Computed values

Formula, Space group, System, Method, Remark, Result
hexagonal La2O3, P-3m1, "N substituting for O (6-fold site), under +1% of biaxial strain in the (0001) plane, 1 in 18", LDA, doubtful, net spin magnetization integrated over the cell 1 Bohr magnetons
barium tin titanium oxide Ba2SnTiO6, Fm-3m, "neutral Ti_Ba defect, supercell size: 30 atoms", r²SCAN, -, net spin magnetization integrated over the cell 2 Bohr magnetons; largest local magnetic moment (spin contribution) 1.143 Bohr magnetons
MgZnO2, P-4m2, "Ag substituting for Zn, 1 in 8", LDA, -, net spin magnetization integrated over the cell 0.999 Bohr magnetons; largest local magnetic moment (spin contribution) 0.300 Bohr magnetons
wurtzite ZnO, P63mc, "N substituting for O, 12.5% N", r²SCAN, doubtful, net spin magnetization integrated over the cell 1 Bohr magnetons
lithium magnesium manganese oxide Li2MgMn3O8, R-3m, "neutral H_i defect, supercell size: 28 atoms", r²SCAN, "doubtful: the moment doesn't fit the electron count, so bands are partly filled on this k-mesh", net spin magnetization integrated over the cell 18.84 Bohr magnetons; largest local magnetic moment (spin contribution) 3.111 Bohr magnetons
bismuth zirconium tungsten oxide Bi2ZrWO8, C2, "neutral W_Bi defect (site 2 of 2), supercell size: 24 atoms", GGA-PBEsol, "doubtful: the moment doesn't fit the electron count, so bands are partly filled on this k-mesh", net spin magnetization integrated over the cell 1.18 Bohr magnetons; largest local magnetic moment (spin contribution) 0.739 Bohr magnetons
Cd5S3Se2, Cm, "neutral Cd_Se defect (site 1 of 2), supercell size: 30 atoms", GGA-PBE, doubtful, net spin magnetization integrated over the cell 0.222 Bohr magnetons; largest local magnetic moment (spin contribution) 0.026 Bohr magnetons
selenium, P3_121, "Br_Se defect, 1 out of 27", GGA-PBE, doubtful, net spin magnetization integrated over the cell 0.024 Bohr magnetons; largest local magnetic moment (spin contribution) 0.003 Bohr magnetons
Ge3SiO8, P2/m, "In_Si defect, 1 out of 4", GGA-PBE, doubtful, net spin magnetization integrated over the cell 0.289 Bohr magnetons; largest local magnetic moment (spin contribution) 0.026 Bohr magnetons
Al2AsP, P3m1, "neutral P vacancy, 36-atom cell", PBE+D3(BJ), doubtful, net spin magnetization integrated over the cell 0.250 Bohr magnetons; largest local magnetic moment (spin contribution) 0.066 Bohr magnetons
copper gallium aluminum oxide Cu2GaAlO4, P-3m1, "neutral Cu_Ga defect, biaxial ε∥ = -1.2% on (0001), 32 atoms/cell", GGA-PBEsol, "doubtful: the moment doesn't fit the electron count, so bands are partly filled on this k-mesh", net spin magnetization integrated over the cell 1.639 Bohr magnetons; largest local magnetic moment (spin contribution) 0.697 Bohr magnetons
magnesium lead oxide MgPbO3, R3c, "Ag_Mg defect, 12.5% Ag doping", r²SCAN, -, net spin magnetization integrated over the cell 1.074 Bohr magnetons; largest local magnetic moment (spin contribution) 0.491 Bohr magnetons
indium gallium selenide InGa3Se4, P3m1, "Bi_Se defect (site 4 of 4), 1 out of 16", LDA, doubtful, net spin magnetization integrated over the cell 0.000 Bohr magnetons; largest local magnetic moment (spin contribution) 0.000 Bohr magnetons
In2Ge2O7, Fd-3m, "Bi substituting for Ge, 1 in 8", r²SCAN, "doubtful: the moment doesn't fit the electron count, so bands are partly filled on this k-mesh", net spin magnetization integrated over the cell 0.889 Bohr magnetons; largest local magnetic moment (spin contribution) 0.164 Bohr magnetons
Cd3ZnSe3Te, P3m1, "Bi_Te defect, 1 out of 4", GGA-PBEsol, "doubtful: the moment doesn't fit the electron count, so bands are partly filled on this k-mesh", net spin magnetization integrated over the cell 0.557 Bohr magnetons; largest local magnetic moment (spin contribution) 0.145 Bohr magnetons
CaH2O2, -, "F substituting for O in a sheet, 12.5% F", WC, -, net spin magnetization integrated over the cell 1 Bohr magnetons; largest local magnetic moment (spin contribution) 0.850 Bohr magnetons
Ga4Se3S, P3m1, "Ge_Ga defect (site 3 of 4), -2.4% biaxial strain in the (0001) plane, 1/16 doping", PBE+D3(BJ), "doubtful: the moment doesn't fit the electron count, so bands are partly filled on this k-mesh", net spin magnetization integrated over the cell 0.555 Bohr magnetons; largest local magnetic moment (spin contribution) 0.065 Bohr magnetons
cadmium zinc sulfide CdZnS2, P3m1, "Bi_S defect (next to 3 Cd and 1 Zn), 1 out of 18", GGA-PBE, "doubtful: the moment doesn't fit the electron count, so bands are partly filled on this k-mesh", net spin magnetization integrated over the cell 0.822 Bohr magnetons; largest local magnetic moment (spin contribution) 0.363 Bohr magnetons
K3AuGe4, Pmmn, "neutral Au-on-Ge antisite (site 2 of 2), 32-atom cell", GGA-PBEsol, -, net spin magnetization integrated over the cell 1.001 Bohr magnetons; largest local magnetic moment (spin contribution) 0.101 Bohr magnetons
gallium aluminum nitride Ga5AlN6, P3m1, "Si_N defect (site 6 of 6), 5.56% Si doping", GGA-PBEsol, "doubtful: the moment doesn't fit the electron count, so bands are partly filled on this k-mesh", net spin magnetization integrated over the cell 0.751 Bohr magnetons; largest local magnetic moment (spin contribution) 0.137 Bohr magnetons
aluminum antimonide, P3m1, "Ge_Al defect, 1 out of 18", LDA, doubtful, net spin magnetization integrated over the cell 0.000 Bohr magnetons; largest local magnetic moment (spin contribution) 0.000 Bohr magnetons
delafossite LaCuO2, -, "Zn_Cu defect, 25% Zn doping", PBEsol+D3(BJ), -, net spin magnetization integrated over the cell 1 Bohr magnetons; largest local magnetic moment (spin contribution) 0.117 Bohr magnetons
Ge3Si3N8, Pm, "Sb substituting for Ge (site 2 of 3), 1 in 6", PBE+D3, "doubtful: the moment doesn't fit the electron count, so bands are partly filled on this k-mesh", net spin magnetization integrated over the cell 0.503 Bohr magnetons; largest local magnetic moment (spin contribution) 0.134 Bohr magnetons
FeVO4, Cmcm, "Mo substituting for V, 1 in 6", vdW-DF-cx, not the ground state, net spin magnetization integrated over the cell 29 Bohr magnetons; largest local magnetic moment (spin contribution) 3.901 Bohr magnetons